{"formula": "Y3PSe2", "sg": "P-3m1, No. 164", "xc": "PET-OMat-S (machine-learned potential)", "formation energy [eV per atom]": -1.8}
{"formula": "ordered BaPbTa0.5Nb1.5O6", "sg": "I4mm, No. 107", "xc": "MACE-MPA-0 (machine-learned potential)", "formation energy [eV per atom]": -2.5}
{"formula": "BeZnSiGeAs4", "sg": "I-4, No. 82", "xc": "PET-MAD-S 1.6 (machine-learned potential)", "formation energy [eV per atom]": -0.3}
{"formula": "CsAgCl2", "sg": "P4/nmm", "xc": "DFT-r2SCAN", "formation energy [eV per atom]": -1.5}
{"formula": "Ru3CuAl8", "sg": "Immm, No. 71", "xc": "MACE-MPA-0 (machine-learned potential)", "formation energy [eV per atom]": -0.5}
{"formula": "Sb2TeSe2", "sg": "C2/m, No. 12", "xc": "r2SCAN+rVV10", "remark": "doubtful: it includes the strain energy of another functional's geometry", "formation energy [eV per atom]": -0.2}
{"formula": "Ce3SnS8", "sg": "Pm-3m, No. 221", "xc": "DFT (LDA)", "remark": "doubtful: it includes the strain energy of another functional's geometry", "formation energy [eV per atom]": -1.4}
{"formula": "Pd8SbSe2", "sg": "C2/m", "xc": "PET-OMAD-S (machine-learned potential)", "formation energy [eV per atom]": -0.3}
{"formula": "YHf2N3", "sg": "P-3m1, No. 164", "xc": "DFT-r2SCAN", "formation energy [eV per atom]": -1.9}
{"formula": "Sc2Cu6Ge", "sg": "C2/m, No. 12", "xc": "SevenNet-0 (machine-learned potential)", "remark": "doubtful: it relaxed to a cell whose proportions differ from the given one's by over 8%", "formation energy [eV per atom]": -0.3}
{"formula": "Nb2Rh2InSb", "sg": "I-42d, No. 122", "xc": "DFT-HSE06", "remark": "doubtful: it includes the strain energy of another functional's geometry", "formation energy [eV per atom]": -0.6}
{"formula": "Ta4Ir5Zn", "sg": "P4/mmm, No. 123", "xc": "PET-OMat-S (machine-learned potential)", "formation energy [eV per atom]": -0.5}
{"formula": "TiAg2Al9", "sg": "P4/mmm, No. 123", "xc": "DFT-HSE06", "formation energy [eV per atom]": -0.1}
{"formula": "MnFeAl", "sg": "I4mm, No. 107", "xc": "DFT-PBEsol", "formation energy [eV per atom]": -0.2}
{"formula": "ZnSe", "sg": "R3m", "xc": "PET-MAD-S 1.6 (machine-learned potential)", "formation energy [eV per atom]": -0.9, "experiment": "ZnSe (F-43m): formation enthalpy -163.2 kJ/mol (298 K)"}
{"formula": "RhSn4", "sg": "P4/nbm, No. 125", "xc": "MS0", "remark": "doubtful: it includes the strain energy of another functional's geometry", "formation energy [eV per atom]": -0.3}
{"formula": "Hf3Ti2S5Se5", "sg": "Cm", "xc": "DFT-r2SCAN", "remark": "doubtful: it includes the strain energy of another functional's geometry", "formation energy [eV per atom]": -1.6}
{"formula": "Ti6Zn7", "sg": "R-3m, No. 166", "xc": "DFT-PBEsol", "formation energy [eV per atom]": -0.2}
{"formula": "θ-aluminum(III) oxide", "xc": "DFT-PBEsol", "formation energy [eV per atom]": -3.1, "experiment": "Al2O3 (corundum, R-3c): formation enthalpy -1675.7 kJ/mol (single crystal, 298.15 K, combustion calorimetry)"}
{"formula": "Co2Ge3O8", "sg": "C2/m, No. 12", "xc": "DFT-HSE06", "formation energy [eV per atom]": -1.6}
{"formula": "ordered Mg6ZnIn0.5Ga1.5", "sg": "P-6, No. 174", "xc": "SevenNet-0 (machine-learned potential)", "formation energy [eV per atom]": -0.1}
{"formula": "CaTi2Ga4", "sg": "I4/mmm", "xc": "SCAN+rVV10", "remark": "doubtful: it includes the strain energy of another functional's geometry", "formation energy [eV per atom]": -0.5}
{"formula": "LuMoN3", "sg": "R3c, No. 161", "xc": "SevenNet-0 (machine-learned potential)", "formation energy [eV per atom]": -0.9}
{"formula": "Rb2BaSn2Se4", "sg": "C2/m, No. 12", "xc": "DFT-PBEsol", "formation energy [eV per atom]": -1.0}
{"formula": "K3Sb2", "sg": "C2/c, No. 15", "xc": "DFT-r2SCAN", "formation energy [eV per atom]": -0.5}
{"formula": "Hf2Ti3Si4", "sg": "P2_1/c, No. 14", "xc": "PET-OMat-S (machine-learned potential)", "formation energy [eV per atom]": -0.9}
{"formula": "MnCr2WO8", "sg": "Cmmm, No. 65", "xc": "WC", "remark": "not the ground state; doubtful: it includes the strain energy of another functional's geometry", "formation energy [eV per atom]": -2.0}
{"formula": "Ca2Bi2TeSe3Br2", "sg": "Cm, No. 8", "xc": "DFT-r2SCAN", "formation energy [eV per atom]": -1.3}
{"formula": "ordered CsRbTe0.5Se0.5", "sg": "Imma, No. 74", "xc": "DFT-PBEsol", "formation energy [eV per atom]": -1.0}
{"formula": "NiAsO4", "sg": "I41md", "xc": "WC", "remark": "doubtful: it includes the strain energy of another functional's geometry", "formation energy [eV per atom]": -1.0}
{"formula": "CaCuAl", "sg": "I4/mmm", "xc": "MS0", "remark": "doubtful: it includes the strain energy of another functional's geometry", "formation energy [eV per atom]": -0.3}
{"formula": "ZrSSe", "sg": "Pnma, No. 62", "xc": "DFT-HSE06", "remark": "doubtful: it includes the strain energy of another functional's geometry", "formation energy [eV per atom]": -1.5}